Task: estimate the DFT-r2SCAN result for Zr$_{3}$Fe$_{2}$Cu (P4/mmm, tetragonal).
Answer: universal anisotropy 1.1

Task: estimate the DFT-r2SCAN result for a neutral Sb-site vacancy in Zr$_{5}$GeSb$_{3}$ (P6$_{3}$/mcm, hexagonal) (antimony-rich environment) (remark: ends as Ge on Sb's site beside a vacancy of Ge).
Answer: total moment difference (final − initial) 0.0 μ_B

Q: What does DFT-r2SCAN give for YAl$_{3}$N$_{4}$ (Cm, monoclinic)?
A: The m* (hole polaron) is 7.3 mₑ.

Q: What does r²SCAN+rVV10 give for Ga$_{3}$AsTeSe$_{2}$ (Cm, monoclinic)?
A: The √⟨u²⟩ per Cartesian component for Ga at 0 K is 0.045 Å, the √⟨u²⟩ per Cartesian component for As at 0 K is 0.041 Å, the √⟨u²⟩ per Cartesian component for Te at 0 K is 0.039 Å and the √⟨u²⟩ per Cartesian component for Se at 0 K is 0.046 Å.

Task: estimate the r²SCAN with spin–orbit coupling result for Mn2FeAlC (P4/mmm).
Answer: magnetocrystalline anisotropy K 0.16 MJ/m³ and anisotropy energy E$_{ani}$ 0.019 meV per magnetic atom

Task: estimate the DFT-r2SCAN result for Fe$_{5}$AlSi$_{4}$ (P4/mmm, tetragonal).
Answer: energy of the lowest-lying plasmon 23.95 eV and spectral extent of optical hyperbolicity 0.00 eV

Task: estimate the r²SCAN with spin–orbit coupling result for Ta$_{2}$Co$_{3}$Ru (P6$_{3}$/mmc, hexagonal).
Answer: orbital magnetic moment of tantalum with spins along [120] -0.005 μ_B, orbital moment μ$_{L}$ of Ta for spins parallel to the a axis -0.006 μ_B and orbital moment μ$_{L}$ of Co for spins parallel to the a axis 0.118 μ_B

Q: What does DFT-r2SCAN give for the 193Ir nuclear gamma resonance (NGR) spectrum of IrPtSb$_{4}$ (P2$_{1}$/c, monoclinic)?
A: The QS(Ir) is -0.79 mm/s, the EFG V$_{zz}$ (Ir) is -5.02 ×10²¹ V/m² and the Ir quadrupolar asymmetry parameter η$_{Q}$ is 0.40.

Q: What does r²SCAN+rVV10 give for RbHgSiTe3 (C2/m)?
A: The Hg NQCC (absolute value) is 436 MHz and the highest ν$_{NQR}$(Hg) is 220 MHz.

Q: What does DFT-r2SCAN give for NbCoNiZn (F-43m)?
A: The spin stiffness D is 550 meV Å² and the exchange stiffness coefficient is 8.5 pJ/m.

Q: What does r²SCAN with HSE06 band edges give for a W-on-Ca antisite in double perovskite Sr$_{2}$CaWO$_{6}$ (P2$_{1}$/c, monoclinic)?
A: The (+1/0) level relative to the valence band maximum is 4.27 eV and the (+1/0) level's depth below the conduction band minimum is 0.36 eV.

Q: What does r²SCAN shifted to the HSE06 gap give for KFeVS$_{3}$ (P2$_{1}$/m, monoclinic)?
A: The n (λ = 589 nm, E nearly ⊥ bc) is 2.35, the refractive index along the b axis at 589 nm is 3.27 and the RI at 589 nm (4° from the c axis) is 3.95.

Q: What does r²SCAN with spin–orbit coupling give for MnCo$_{2}$ (P$\bar{3}$m1, trigonal)?
A: The Mn orbital moment for magnetization along the c axis is 0.021 μ_B and the orbital moment μ$_{L}$ of Mn for spins parallel to the a axis is 0.015 μ_B.

Task: estimate the DFT-r2SCAN result for the 197Au nuclear gamma resonance (NGR) spectrum of Y$_{2}$AuAl$_{2}$ (C2/m, monoclinic).
Answer: QS(Au) 1.93 mm/s, EFG V$_{zz}$ (Au) 18.2 ×10²¹ V/m² and Au quadrupolar asymmetry parameter η$_{Q}$ 0.10

Task: estimate the r²SCAN with spin–orbit coupling result for VPd6Cu (P4/mmm).
Answer: V orbital moment for magnetization along the c axis 0.021 μ_B and orbital moment μ$_{L}$ of V for spins parallel to the a axis 0.022 μ_B

Task: estimate the r²SCAN+rVV10 with HSE06 band edges result for the Bi$_{2}$GeTe$_{4}$(0001) [R$\bar{3}$m]/germanium dioxide (100) [P4$_{2}$/mnm] heterojunction (remark: this method missed its lab check).
Answer: CBO (film relative to the substrate) 0.17 eV

Task: estimate the DFT-HSE06 result for FrCuMnF$_{6}$ (P$\bar{1}$, triclinic).
Answer: highest Mn on-site moment magnitude within atom-centered spheres 3.33 μ_B and highest Cu on-site moment magnitude within atom-centered spheres 0.82 μ_B

Q: What does r²SCAN+rVV10 give for the silicon nitride (10$\bar{1}$0) (α-silicon nitride structure)–rhodium(111) interface (remark: this method failed its lab check)?
A: The ideal work of separation (W$_{sep}$) is 2.35 J/m2, the work of adhesion (capped at twice the metal surface energy) is 2.35 J/m2 and the wetting angle is 97 °.

Task: estimate the HSE06 with spin–orbit coupling result for hole carriers in CdO (P6$_{3}$mc, hexagonal).
Answer: Seebeck coefficient (1e+18 cm⁻³ doping, 300 K) 629 μV/K, Seebeck coefficient (1e+19 cm⁻³ doping, 300 K) 432 μV/K, Seebeck coefficient (1e+20 cm⁻³ doping, 300 K) 244 μV/K and Seebeck coefficient (1e+21 cm⁻³ doping, 300 K) 93 μV/K

Q: What does r²SCAN+rVV10 give for Ni(001) on LiTaO3(11−20) (lithium niobate structure) (remark: this method failed a lab check: a work of adhesion's change between two substrates)?
A: The ideal work of separation (W$_{sep}$) is 1.65 J/m2, the work of adhesion (capped at twice the metal surface energy) is 1.65 J/m2 and the wetting angle is 116 °.

Experimentally, VO2 (monoclinic, P21/c) has an optical gap of 0.62 eV (semiconducting phase, just below the 340 K transition, optical measurements).
Q: What does GW (G₀W₀@r²SCAN) give for VO$_{2}$ (C2/m, monoclinic)?
A: The calculated energy gap is 0.56 eV.

Q: What does DFT-r2SCAN give for PtSnO$_{4}$ (I4$_{1}$md, tetragonal)?
A: The square root of the c-axis mean-square displacement (MSD) of Pt at 298 K is 0.042 Å, the rms vibrational amplitude of platinum in a direction perpendicular to c at 298 K is 0.048 Å, the square root of the c-axis mean-square displacement (MSD) of Sn at 298 K is 0.047 Å, the rms vibrational amplitude of tin in a direction perpendicular to c at 298 K is 0.057 Å, the square root of the c-axis mean-square displacement (MSD) of O at 298 K is 0.058 Å and the rms vibrational amplitude of oxygen in a direction perpendicular to c at 298 K is 0.089 Å.

Task: estimate the r²SCAN with spin–orbit coupling result for Y2FeCu (Amm2).
Answer: magnetocrystalline anisotropy K 0.068 MJ/m³ and anisotropy energy E$_{ani}$ 0.037 meV per magnetic atom

Q: What does r²SCAN with HSE06 band edges give for a Pm substitutional on Cd in Cd$_{3}$ZnO$_{4}$ (Pmn2$_{1}$, orthorhombic) (Wyckoff site 2a, (x, y, z) = (0, 0.16, 0), atomic chemical potentials minimizing the defect formation energy) (remark: further charges may be stable; Its formation energy is below zero at every Fermi level, so either the crystal takes up this defect in bulk, or a competing phase that would limit it isn't listed)?
A: The formation energy at the VBM for charge state 0 is -0.44 eV.

Q: What does r²SCAN with HSE06 band edges give for a W-on-Ca antisite in Ca$_{3}$WO$_{6}$ (P2$_{1}$/c, monoclinic) (Wyckoff site 2a, (x, y, z) = (0, 0, 0), atomic chemical potentials minimizing the defect formation energy)?
A: The formation energy at the VBM for charge state -2 is 11.49 eV.

Task: estimate the DFT-r2SCAN result for Nb$_{5}$Mo$_{4}$Ir (P4/mmm, tetragonal).
Answer: EFG V$_{zz}$ (Ir) -24.3 ×10²¹ V/m², Ir quadrupolar asymmetry parameter η$_{Q}$ 0.00, Ir NQCC (absolute value) 480 MHz and highest ν$_{NQR}$(Ir) 240 MHz

Q: What does r²SCAN with spin–orbit coupling give for ScFe$_{2}$GeC (Cmcm, orthorhombic)?
A: The orbital moment μ$_{L}$ of Fe for spins parallel to the a axis is 0.033 μ_B.

Task: estimate the DFT-r2SCAN result for Cu$_{2}$Au$_{2}$Sb (P4/mbm, tetragonal).
Answer: EFG V$_{zz}$ (Au) 10.3 ×10²¹ V/m² and Au quadrupolar asymmetry parameter η$_{Q}$ 0.74

Task: estimate the r²SCAN+rVV10 shifted to the HSE06 gap result for FrAuPuSe3 (Cmcm).
Answer: direct contribution to the absorption coefficient at 589 nm 14 per μm and ideal PCE at 0.5 μm absorber thickness (direct transitions only) 13.3 %

Q: What does DFT-r2SCAN give for CsAu(SeO$_{4}$)$_{2}$ (C2/m, monoclinic)?
A: The Au NQCC (absolute value) is 66.4 MHz and the highest ν$_{NQR}$(Au) is 33.2 MHz.

Q: What does HSE06 with a spin-orbit shift give for a GeBi$_{2}$Te$_{4}$/platinum diselenide van der Waals heterostructure?
A: The calculated band gap E$_{g}$ of the bottom layer is 1.741 eV and the calculated band gap E$_{g}$ of the top layer is 0.532 eV.

Q: What does DFT-r2SCAN give for the 197Au nuclear gamma resonance (NGR) spectrum of Ba$_{8}$RhAu$_{2}$Zn (P2/m, monoclinic)?
A: The QS(Au) is 0.46 mm/s, the EFG V$_{zz}$ (Au) is 3.81 ×10²¹ V/m² and the Au quadrupolar asymmetry parameter η$_{Q}$ is 0.90.